Simulation summary

crystal & symmetry & case & theory & remark & result \\
\hline
Sr2ZrTiO6 & I4/m & (110)-plane biaxial strain: +3% & PET-OMat-S (machine-learned potential) & - & strain energy 23.30 meV per atom; average in-plane stress (tensile positive) 8.938 GPa \\
AgCu & P4/mmm & -3% uniaxial deformation along [001] & MS2 & doubtful: the k-mesh, or the interpolation on it, may be too coarse & strain energy 4.181 meV per atom; uniaxial normal stress (compression negative) -1.860 GPa \\
KLaTi2O6 & I-42m & uniaxial strain ∥ [001]: +2%, transverse dimensions constant & PBEsol & - & strain energy 4.302 meV per atom; uniaxial normal stress (compression negative) 6.087 GPa \\
SnMgO2 & Imma & +3% (001) biaxial strain, out-of-plane dimension fixed & rev-vdW-DF2 & - & strain energy 17.46 meV per atom; average in-plane stress (tensile positive) 5.473 GPa \\
TaV2W3 & Cmmm & +0.75% uniaxial deformation along [100] & PET-OMat-S (machine-learned potential) & - & strain energy 0.618 meV per atom; uniaxial normal stress (compression negative) 1.701 GPa \\
Ni8GeSi7 & Pm & (100)-plane biaxial strain: +2% & GFN1-xTB (tight binding) & doubtful: it relaxed to a cell whose proportions differ from the given one's by over 8% & strain energy 3.101 meV per atom; average in-plane stress (tensile positive) 2.083 GPa \\
Sr2BiTaO6 & Amm2 & +2% biaxial strain in the (010) plane, other dimensions held & WC & - & strain energy 5.336 meV per atom; average in-plane stress (tensile positive) 2.417 GPa \\
CoPd3Cu2Sn6 & P-3m1 & -2% uniaxial deformation along [0001] & CHGNet 0.3.0 (machine-learned potential) & - & strain energy 1.291 meV per atom; uniaxial normal stress (compression negative) -1.008 GPa \\
InAlSb2 & P-4m2 & +1.5% [001]/[110] shear strain & PET-MAD-S 1.6 (machine-learned potential) & - & strain energy 0.599 meV per atom; shearing stress 0.422 GPa \\
Al2PAs & Cm & (001)-plane biaxial strain: -0.8% & PET-OMat-S (machine-learned potential) & - & strain energy 1.435 meV per atom; average in-plane stress (tensile positive) -1.337 GPa \\
Cu2CdSn & P-6m2 & (11-20)-plane biaxial strain: -1.2% & PET-OMat-S (machine-learned potential) & - & strain energy 0.889 meV per atom; average in-plane stress (tensile positive) -0.718 GPa \\
Mg2In2O5 & P63/mmc & (11-20)-plane biaxial strain: +2% & PET-MAD-S 1.6 (machine-learned potential) & - & strain energy 5.680 meV per atom; average in-plane stress (tensile positive) 3.557 GPa \\
BiSbSe2Te & R3m & +1% uniaxial strain along [1-100] & PBE+D3(BJ) & - & strain energy 0.529 meV per atom; uniaxial normal stress (compression negative) 0.595 GPa \\
CaBi2SnO6 & R-3 & (0001)-plane biaxial strain: +0.75% & MACE-MPA-0+D3(BJ) (machine-learned potential) & - & strain energy 1.185 meV per atom; average in-plane stress (tensile positive) 1.643 GPa \\
H2O & P42nm & +1.2% uniaxial deformation along [001] & LDA & - & strain energy 0.074 meV per atom; uniaxial normal stress (compression negative) 0.475 GPa \\
TaNb5N6 & C2/m & +2% biaxial strain in the (001) plane & PET-MAD-S 1.6 (machine-learned potential) & - & strain energy 13.04 meV per atom; average in-plane stress (tensile positive) 9.107 GPa \\
Y2VPO8 & I-4m2 & -3% (001) biaxial strain, out-of-plane dimension fixed & r2SCAN & - & strain energy 25.32 meV per atom; average in-plane stress (tensile positive) -11.17 GPa \\
Li2N2S3O3 & C2 & +1% uniaxial strain along [100] & PBE+D3 & - & strain energy 0.231 meV per atom; uniaxial normal stress (compression negative) 0.501 GPa \\
Ag2CuAl2 & Immm & (001)-plane biaxial strain: -1% & EAM (force field) & doubtful: it relaxed to a cell whose proportions differ from the given one's by over 8% & strain energy 1.862 meV per atom; average in-plane stress (tensile positive) -1.871 GPa \\
Ge4SSe2Te & Pm & uniaxial strain ∥ [100]: +3.6%, transverse dimensions constant & rev-vdW-DF2 & - & strain energy 2.964 meV per atom; uniaxial normal stress (compression negative) 1.114 GPa \\
Cu2HgSiSe4 & I-4 & -2.4% (001) biaxial strain, out-of-plane dimension fixed & MACE-MPA-0+D3(BJ) (machine-learned potential) & - & strain energy 12.09 meV per atom; average in-plane stress (tensile positive) -3.797 GPa \\
HfZr2Ti2N5 & R3m & +1.6% biaxial strain in the (0001) plane & PET-OMAD-S (machine-learned potential) & - & strain energy 6.625 meV per atom; average in-plane stress (tensile positive) 6.116 GPa \\
MgZnO2 & Cmmm & (001)-plane biaxial strain: -1.6% & PET-OMAD-S (machine-learned potential) & - & strain energy 2.342 meV per atom; average in-plane stress (tensile positive) -1.847 GPa \\
HfTiS2Se2 & - & atomically thin sheet, ε_biax = +3% in plane & PET-OMat-S (machine-learned potential) & - & strain energy 16.53 meV per atom; mean normal membrane stress (tension positive) 2.239 N/m \\
BaHfFe2Si2 & P4mm & (100)-plane biaxial strain: +1.6% & SevenNet-0 (machine-learned potential) & - & strain energy 3.060 meV per atom; average in-plane stress (tensile positive) 1.508 GPa \\
In5PAs4 & I-4 & -1% uniaxial deformation along [100] & GFN1-xTB (tight binding) & - & strain energy 0.259 meV per atom; uniaxial normal stress (compression negative) -0.313 GPa \\
Pb2HfZrO6 & R3m & (11-20)-plane biaxial strain: +1.2% & SevenNet-l3i5+D3(BJ) (machine-learned potential) & - & strain energy 2.812 meV per atom; average in-plane stress (tensile positive) 2.500 GPa \\
In4Ga2P3As3 & Cm & -0.75% uniaxial strain along [001] & MACE-MPA-0 (machine-learned potential) & - & strain energy 0.341 meV per atom; uniaxial normal stress (compression negative) -0.556 GPa \\
Cd3Zn3S5Se & P3m1 & uniaxial strain ∥ [11-20]: +3%, transverse dimensions constant & PET-OMat-S (machine-learned potential) & - & strain energy 5.523 meV per atom; uniaxial normal stress (compression negative) 2.419 GPa \\
CaTi2O4 & Cmcm & uniaxial strain ∥ [010]: +1.6%, transverse dimensions constant & PET-OMat-S (machine-learned potential) & - & strain energy 2.486 meV per atom; uniaxial normal stress (compression negative) 4.509 GPa \\
ZnSnO3 & C2/m & uniaxial strain ∥ [001]: +3%, transverse dimensions constant & LDA & doubtful & strain energy 5.358 meV per atom \\
BaSrZr2O6 & P4/mmm & +2% (001) biaxial strain, out-of-plane dimension fixed & PET-OMAD-S (machine-learned potential) & - & strain energy 13.04 meV per atom; average in-plane stress (tensile positive) 6.894 GPa \\